DFT results

ωB97X-D3(BJ) run on transition state of the gas-phase silylation MoH2(EtCp)2 + SiH4 → MoH(EtCp)2(SiH3) + H2, singlet-state reaction finished: incipient H–H bond length = 1.29 Å, Mayer bond index of the incipient H–H bond = 0.22
ωB97X-D3(BJ) run on the transition state of the gas-phase protolysis GeH2(OH)2 + H2O → GeH(OH)3 + H2, singlet path finished: incipient H–H bond length = 1.10 Å, Mayer bond index of the incipient H–H bond = 0.43
ωB97X-D3(BJ) run on activated complex in the gas-phase protolytic reaction between GeH3OH and H2O that yields GeH2(OH)2 and H2, singlet-state reaction finished: incipient H–H bond length = 1.12 Å, Mayer bond index of the incipient H–H bond = 0.41